First-principles data

Within PBEsol on HSE06 geometries, Ga on In's site next to a vacancy of In in bixbyite In2O3 [Ia-3] (charge 0, spin 1/2, on the In site with 6 O at a mean 2.19 Å and the In site with 6 O at a mean 2.19 Å, about C1 symmetry, nucleus: In with 6 O at 2.13 to 2.44 Å, 3.28 Å from the atom with the most spin) (remark: the isotropic part lacks core polarization) is found to have a ¹¹⁵In isotropic hyperfine constant of -36.8 MHz and an axial hyperfine parameter b for indium-115 (with A∥ = a + 2b) of 0.84 MHz. The H–vacancy complex (H_i–V_Ga) in GaInO4Zn [P2/m] (Ga and Zn ordered in rows, charge -1, spin 1/2, about C1 symmetry, nucleus: In with 6 O at 2.12 to 2.26 Å, 4.76 Å from the atom with the most spin) was studied in PBEsol on HSE06 geometries (remark: this charge is never the stable one; the isotropic part lacks core polarization), where its ¹¹⁵In isotropic hyperfine constant equals -16.9 MHz and its axial hyperfine parameter b for indium-115 (with A∥ = a + 2b) equals 0.52 MHz.